Computed values

substrate-free 1L 1T-PtSe2 containing an intralayer Co interstitial
functional: r2SCAN+rVV10
remark: the same atoms are lower as another defect; such values missed their lab check
transition level above valence band (+1/0): 0.02 eV
transition level below conduction band (+1/0): 1.55 eV
transition level relative to the vacuum level (+1/0): -5.93 eV

4H-SiC, P_i
functional: r2SCAN with HSE06 band edges
remark: a lower state may be missing; the host's gap may be too narrow
transition level above valence band (+1/-1): 2.31 eV
transition level below conduction band (+1/-1): 0.83 eV

beta-Si3N4 (space group P63/m), Cd on Si's site
functional: hybrid DFT (HSE06)
remark: the host's gap may be too narrow
transition level above valence band (-1/-2): 1.45 eV
transition level below conduction band (-1/-2): 4.32 eV

h-BN (space group P63/mmc), Mo on B's site
functional: DD-RSH-CAM
remark: less sure for a partly filled d or f shell
transition level above valence band (-1/-2): 6.07 eV
transition level below conduction band (-1/-2): 0.66 eV